Simulation summary

AlH2OsTh (P6_3/mmc) was studied in DFT-r2SCAN, where its average volume per atom equals 13.7 A^3/atom.
B2SO6 (P21/c) was studied in DFT-r2SCAN, where its shear modulus G equals 21 GPa and its tensile modulus equals 51 GPa.
Within r2SCAN+rVV10, Ba3BiO5 (P4/m) is found to have a calculated density of 6.77 g/cm^3, an energy relative to the most stable decomposition products of 41 meV per atom and a cohesion energy of 4.96 eV per atom.
Within DFT-r2SCAN, HfIn2Ru2 (I4/mmm) is found to have a bulk elastic modulus of 149 GPa.
Au4Sn4Zr3 (I-42m) was studied in DFT-r2SCAN, where its formation energy per atom equals -0.51 eV per atom.
Within DFT-r2SCAN, AgHfPt6 (P4/mmm) is found to have a shear modulus G of 79 GPa and a tensile modulus of 213 GPa.
Ti24N31 (C2/m) was studied in DFT-r2SCAN, where its formation energy per atom equals -1.68 eV per atom.
Within DFT-r2SCAN, C2LaRh (P4_1) is found to have a calculated density of 7.27 g/cm^3, a cohesion energy of 6.60 eV per atom and a density of states at the Fermi level of 0.063 per eV per atom.
Within r2SCAN+rVV10, GeSc5Te4 (I4/m) is found to have an elongation of the equilibrium crystal habit of 1, a flatness of the equilibrium crystal shape of 1.03, a fraction of the Wulff shape covered by the predominant {hkl} family of 44 %, a mean surface energy of the equilibrium morphology of 0.64 J/m², a formation energy E_f of 5 nm NPs of -1.152 eV per atom and a degree of sphericity of the equilibrium crystal habit of 0.85.
SnTe24Zn23 (P-4m2) was studied in r2SCAN+rVV10, where its formation energy per atom equals -0.49 eV per atom.
Within DFT-r2SCAN, BaIrO4 (P-1) is found to have an average volume per atom of 16.4 A^3/atom.
Within r2SCAN+rVV10, InRh3S3Te2 (P2_12_12_1) is found to have a bulk elastic modulus of 128 GPa.
Within DFT-r2SCAN, CuGeNi16PSeSn3Te (Imm2) is found to have a net magnetization of 0.00 μB per atom.
Within r2SCAN+U+rVV10, F24Ge6MoNbTi (P1) is found to have a formation energy per atom of -2.67 eV per atom.
Within DFT-r2SCAN, MgPbPd2 (I4/mmm) is found to have a shear modulus G of 26 GPa and a tensile modulus of 71 GPa.
MgRu7Ti6 (R-3) was studied in DFT-r2SCAN, where its average volume per atom equals 14.4 A^3/atom.